Computed values

GFN1-xTB (tight binding) predicts that CoNi3Si8 in Cmmm, orthorhombic (+0.5% isotropic strain within the (001) plane) has a volume of 14.6 Å³ per atom.
DFT (LDA) predicts that InGaAs2 in P-4m2 (on the lattice of InGaSb2) has a shear modulus (Hill average) of 25.89 GPa, a Young's modulus (Hill average) of 54.71 GPa, an elastic constant C11 of 56.65 GPa, an elastic constant C12 of -1.99 GPa, an elastic constant C13 of 6.50 GPa and an elastic constant C33 of 49.67 GPa.
PET-OMat-S (machine-learned potential) predicts that Mn6Ga2CN in P4/mmm, tetragonal has a formation energy of -0.26 eV per atom.
PBE+D3(BJ) predicts that MgCdS2 in I-42d, tetragonal has a calculated band gap of 2.24 eV.
PBE+D3(BJ) predicts that Hf3Zr2Se10 in P-3m1 (-0.5% biaxial strain in the (0001) plane) has a lattice constant a of 3.709 Å, a lattice constant c of 30.38 Å, a density of 6.916 g/cm³, a mean distance to the nearest neighbour of 2.672 Å, a shortest distance from Se to its first shell of neighbours of 2.667 Å and a longest distance from Se to its first shell of neighbours of 2.679 Å.
hybrid DFT (HSE06) predicts that Sc2O3 in R-3c, rhombohedral (uniaxial strain ∥ [0001]: +1%) has a calculated band gap of 6.08 eV. When unstrained Sc2O3 (Ia-3) is measured, the band gap is 6.0 eV (approximate).
DFT (PBE) gives BiAlO3 in R32, rhombohedral a density of 7.527 g/cm³, a mean distance to the nearest neighbour of 2.036 Å, a lattice constant a of 5.528 Å, a lattice constant c of 14.20 Å and a mean distance from the Bi site to its 6 nearest neighbours of 2.423 Å. In experiments on BiAlO3 (perovskite, R3c), the density is 8.201 g/cm³ (from unit-cell volume).
DFT (PBEsol) predicts that a 2D sheet of AsSbSTe2 (in-plane strain: -1.5%, biaxial) (remark: doubtful) has an electron affinity of 4.73 eV.
EAM (force field) gives Co7PtPd6 in P4/mmm, tetragonal a shear modulus (Hill average) of 64.27 GPa, a Young's modulus (Hill average) of 173.8 GPa, an elastic constant C11 of 299.6 GPa, an elastic constant C12 of 120.0 GPa, an elastic constant C13 of 172.9 GPa and an elastic constant C33 of 230.7 GPa.
LAK gives NbMo2CrN4 in P-3m1, trigonal a volume of 10.1 Å³ per atom.
DFT (PBEsol) gives Pd2Ni2AuIn5 in Pm, monoclinic a volume of 18.2 Å³ per atom.
DFT (PBE) gives fcc Cu (+3% isotropic strain within the (110) plane) (remark: doubtful) an energy relative to the unstrained cell of 14.60 meV/atom.
PET-OMat-S+D3(BJ) (machine-learned potential) gives BiSbSe2Te in R3m a lowest optical phonon at the zone centre (negative if imaginary) of 44.05 cm⁻¹.
DFT (r2SCAN) predicts that Tl2ClI in Amm2 (remark: doubtful: it includes the strain energy of another functional's geometry) has a formation energy of -0.97 eV per atom.
hybrid DFT (HSE06) predicts that Li2PbTeO6 in R3, rhombohedral has a calculated smallest direct gap of 2.232 eV.
DFT (PBE) gives In2HfZrSi2 in P-3m1, trigonal a density of 7.887 g/cm³, a mean distance to the nearest neighbour of 2.824 Å, a lattice constant a of 4.817 Å, a lattice constant c of 5.820 Å and a mean distance from the In site to its 3 nearest neighbours of 2.782 Å.